With r²SCAN, we obtain for CrNb5 (Cmmm) (biaxially strained by -1% in the (001) plane) a volume of 16.7 Å³ per atom.
With PET-OMAD-S (machine-learned potential), we obtain for Br5Cs2Sc (P4/mmm) a shear modulus (Hill average) of 5.93 GPa, a Young's modulus (Hill average) of 15.07 GPa, an elastic constant C11 of 19.14 GPa, an elastic constant C12 of 1.97 GPa, an elastic constant C13 of 5.66 GPa and an elastic constant C33 of 43.35 GPa.